First-principles data

We ran r2SCAN on Mn2Pd6Au (Fmmm) and found that its ⟨q_Bader⟩(Mn) is 0.94 e, its ⟨q_Bader⟩(Pd) is -0.24 e and its ⟨q_Bader⟩(Au) is -0.43 e.
We ran r2SCAN on GaIrPdTi (I-4m2) and found that its ⟨q_Bader⟩(Ti) is 1.53 e, its ⟨q_Bader⟩(Ir) is -1.30 e, its ⟨q_Bader⟩(Pd) is -0.63 e and its ⟨q_Bader⟩(Ga) is 0.40 e.